Compound & Space group & System & Theory & Theoretical electronic band gap [eV] \\
\hline
KNa2P & Pmmn & (001) in-plane biaxial strain of +0.75% & r2SCAN & 0.73 \\
RhO2 & R-3m & - & r2SCAN+D3(BJ) & 0.00 \\
HfRuNiZn & Pmmm & - & HSE06 & 0.00 \\
Y2IrNi3 & R-3m & on the lattice of Sc2IrNi3 & HSE06 & 0.00 \\